* unsupported (110) nanosheet comprising 6 cationic layers of t-Hf0.5Zr0.5O2 (P42/nmc), hkl referred to a 3.6×3.6×5.2 Å cell, Hf/Zr alternating planes, each face with 1 × (2 N for 3 O) per 26 Å²: r²SCAN+rVV10 (remark: not checked against measurements; it may have no barrier to the lower form; only metastable) magnitude of the cation off-centring relative to the anions, parallel to the surface, at the centre of the film 0.015 Å, magnitude of the out-of-plane cation–anion polar displacement at the film center 0.013 Å